formula; system; functional; remark; Arrhenius activation energy of molecular desorption (250 °C) [eV]; log10 of the rate constant of molecular desorption in s⁻¹ (150 °C); log10 of the rate constant of molecular desorption in s⁻¹ (250 °C); log10 of the rate constant of molecular desorption in s⁻¹ (350 °C); log10 of the rate constant of molecular desorption in s⁻¹ (450 °C)
amorphous HfO2 with 6.7×10¹⁴ OH/cm²; (diethylamino)trimethylsilane adsorbed, 1.19 nm² surface unit cell; transition-state theory on optB88-vdW//r2SCAN+rVV10; "not checked against measurements; one patch of a glass that a learned potential made"; 1.08; 6.2; 8.7; 10.3; 11.5